Computed values

Crystal  Space group  System  Theory  Result
Mn3Sn(0001) surface  P63/mmc  film 6.5 angstroms in thickness  PBE  largest local spin magnetic moment μ_spin 2.528 μ_B
GeSi2O6  C2  Al_{Si}, with 12.5% aluminum  rev-vdW-DF2  net μ_spin per cell 1 μ_B; largest local spin magnetic moment μ_spin 0.164 μ_B
CdInGaSe4  I-4  -  revPBE  me* 0.14 m_e
SrSc2ZrO6  Pmc21  neutral Sc_{i}, 40-atom simulation cell  HSEsol  calculated max. energy gap near EF 4.211 eV; calculated electronic gap between occupied and empty levels 0.786 eV; net μ_spin per cell 1 μ_B; largest local spin magnetic moment μ_spin 0.279 μ_B